First-principles data

delta-dinickel silicide, +1.5% (001) biaxial strain | PBEsol | near-Fermi-level density of states (DOS, window half-width ≈ 0.4 eV): 0.417 states/eV per atom | strain energy Es: 4.698 meV per atom | mean in-plane stress (negative in compression): 4.723 GPa
CSi3 (P3m1), +2.4% (0001) biaxial strain, out-of-plane dimension fixed | PBE | near-Fermi-level density of states (DOS, window half-width ≈ 0.2 eV): 0.112 states/eV per atom | strain energy Es: 12.69 meV per atom | mean in-plane stress (negative in compression): 5.607 GPa
Ta2CN (Pmmm), ordered Pmmm structure | PBE | E_form: -0.77 eV per atom
InGaPAs (P3m1), -1.2% (0001) biaxial strain | LDA (remark: without LO-TO splitting) | highest optical phonon frequency at Γ: 332 cm-1
magnesium germanium nitride (R-3m) | r2SCAN+D3(BJ) | volume per atom: 9.3 A^3/atom
Ru2GaP (P2_1) | MACE-MPA-0 (machine-learned potential) | Voigt–Reuss–Hill shear modulus: 75.09 GPa | polycrystalline Young's modulus (Hill): 195.8 GPa | ν_VRH: 0.303 | longitudinal wave velocity of the polycrystalline aggregate: 5.397 km s⁻¹ | isotropic aggregate VS: 2.866 km s⁻¹ | Debye temperature ΘD from the average sound velocity: 398.0 K
GaBNP (P-6m2), under 1 GPa pressure | HSE06@PBE | calculated VBM–CBM gap: 1.44 eV
Lu8CoIn3 (P63mc) | PBE | volume per atom: 25.5 A^3/atom
NaLaHf2O6 (Imm2) | PBEsol | volume per atom: 13.0 A^3/atom
iron monosilicide (Fm-3m) | PBE (remark: not the ground state) | D_calc: 5.255 g/cc | nearest-neighbor distance averaged over all atoms: 2.367 Å | unit cell dimension a: 4.734 Å | shortest distance between iron and a neighbouring atom: 2.367 Å; vs observed: FeSi (cubic, P213): density 6.1 g/cm³ (298 K)
CsPdCoF5 (Imma) | PBE+U | volume per atom: 17.3 A^3/atom
ordered In0.5Al1.5O3 (R32), 38% unlike-species pairs, R3 ordering | PBEsol | volume per atom: 9.5 A^3/atom
In8NAs4Sb3 (P3m1) | PET-OMat-S (machine-learned potential) | volume per atom: 30.4 A^3/atom
fluorite thorium dioxide | PBEsol | E_form: -3.97 eV per atom; vs observed: formation enthalpy -4.2369 eV/atom (fluorite, 298 K, combustion calorimetry)
MoNBr (Cmmm), at 6 GPa | PBE | volume per atom: 15.8 A^3/atom
TaNb2N3 (P-6m2), -3% (0001) biaxial strain | r2SCAN | unit cell dimension a: 2.860 Å | lattice parameter c: 8.743 Å | D_calc: 10.96 g/cc | nearest-neighbor distance averaged over all atoms: 2.200 Å | shortest N–X distance (X in the first shell): 2.198 Å | largest N–ligand distance in the first coordination shell: 2.208 Å